- Ni3IrGe2Si2 in Pm, -1.2% [001] uniaxial strain: PET-OMat-S (machine-learned potential) mean atomic volume 14 Å³/atom
- ZnCdTl2F6 in Fm-3m: AM05 mean atomic volume 16 Å³/atom
- InSn4AuSb4 in P2: PET-OMat-S (machine-learned potential) mean atomic volume 28 Å³/atom
- Sr5BaO6 in C2/m: MACE-MPA-0 (machine-learned potential) mean atomic volume 18 Å³/atom
- V2CaBaO7 in C2: r2SCANh mean atomic volume 16 Å³/atom
- Hf2InC MAX phase in P63/mmc: GGA-PBEsol mean atomic volume 17 Å³/atom
- Rb2K2CdBi2 in R-3m: r²SCAN mean atomic volume 49 Å³/atom
- FeIrScB2 in I-4m2: MACE-MPA-0 (machine-learned potential) mean atomic volume 11 Å³/atom
- Pd3Mg in Pmmn: EAM (force field) mean atomic volume 16 Å³/atom
- Al3In3P4As2 in P3m1: GFN1-xTB (tight binding) mean atomic volume 24 Å³/atom
- Hg2Mg5Se3Te4 in R3m: PET-OMat-S+D3(BJ) (machine-learned potential) mean atomic volume 30 Å³/atom
- Ga2Mn7O6 in C2/m: PET-OMat-S (machine-learned potential) mean atomic volume 15 Å³/atom
- YAgF4 in P4/mmm: LDA mean atomic volume 13 Å³/atom
- O in I4/mmm: rVV10 mean atomic volume 11 Å³/atom
- CdPbSe2 in P63mc, -4.5% [11-20] uniaxial strain: LDA mean atomic volume 28 Å³/atom
- In2MgSiN4 in I-42m, +1.6% isotropic strain within the (001) plane: r²SCAN mean atomic volume 13 Å³/atom